First-principles data

Compound; Space group; System; Method; Remark; Result
CaIr2SiGe; I4mm; +2% biaxial strain in the (100) plane; DFT-HSE06; -; minimum optical phonon frequency ω_min at the Γ point (imaginary modes negative) 121.8 cm-1
InGa3As2Sb2; R3m; -; DFT-HSE06; -; E_form -0.27 eV atom⁻¹
BaMgAsBr; P4/nmm; (110) biaxial strain, ε = +1%; PET-OMAD-S (machine-learned potential); -; minimum optical phonon frequency ω_min at the Γ point (imaginary modes negative) 37.98 cm-1
SrMg4Sc; F-43m; +1.6% uniaxial strain along [110]; DFT-r2SCAN; -; volume 27.2 Å³ per atom
TaRh; Pmma; -; HISS; -; volume 15.5 Å³ per atom
HfTa2V3C6; P4mm; -; DFT-PBEsol; -; compression modulus 303 GPa
ZrNi2P2; I4/mmm; +1% biaxial strain in the (100) plane, other dimensions held; DFT-PBEsol; -; minimum optical phonon frequency ω_min at the Γ point (imaginary modes negative) 148.9 cm-1
Ga3Al2Bi2Sb3; C2; -; DFT-r2SCAN; -; E_form -0.15 eV atom⁻¹
La2IrNi2; Immm; -; DFT-r2SCAN; -; "density of electronic states g(E) within roughly 0.2 eV on either side of the Fermi level 0.853 states/eV per atom; unscreened plasma energy averaged over polarisation directions 3.526 eV; bulk resistivity × MFP, directional mean 13.44 10⁻¹⁶ Ω m²"
Au3Cu; I4/mmm; ε_biax = +2.4% in the (100) plane, all other strains zero; DFT-r2SCAN; without LO-TO splitting; highest-frequency Γ mode without LO–TO splitting 133 cm-1
TiNbC2; P-6m2; -; DFT-PBEsol; -; "density of electronic states g(E) within roughly 0.2 eV on either side of the Fermi level 0.288 states/eV per atom; mean magnitude of the group velocity on the Fermi surface 5.893 10⁵ m/s; G_Hill 80.78 GPa; Hill-averaged Young's modulus 217.1 GPa; Poisson's ratio (Voigt–Reuss–Hill average) 0.344"
Li3YAs2; P-3m1; in the unit cell of Li3YP2; DFT-r2SCAN; -; "average nearest-neighbor distance ⟨dNN⟩ 2.549 Å; mean As-site bond distance (CN = 10) 2.727 Å"
CdTl4Sb4Te; R3m; -; DFT-HSE06; -; calculated E_gap 0.00 eV
Nb3Mo3Al2; Pmm2; -; r2SCAN+D3(BJ)+SOC; -; E_form -0.25 eV atom⁻¹
Ti2NiPd2; Cm; -; DFT-PBEsol; -; "volumetric mass density 8.652 g/cm3; average nearest-neighbor distance ⟨dNN⟩ 2.598 Å; cell parameter a 8.568 Å; lattice parameter b 3.660 Å; c 6.150 Å; angle β between the conventional lattice vectors a and c 133.0 degrees"
Mg4ZnS2Se3; Imm2; ε_biax = +1.5% in the (001) plane, all other strains zero; r2SCAN+D4; -; calculated lowest direct bandgap 3.119 eV